First-principles data

| compound | system | functional | remark | mean reaction energy (from zero up to this coverage) [eV] | mean reaction energy (from 4.1 per nm² up to this coverage) [eV] |
|---|---|---|---|---|---|
| GaN(10-10), with one OH on each top Ga and one H on each top N, after replacing 6.1 OH per nm² by Br | reaction OH(surface) + HBr(g) → Br(surface) + H2O(g), 0.99 nm² cell | RPBE//r2SCAN+rVV10 | not checked against measurements | -0.25 | 0.02 |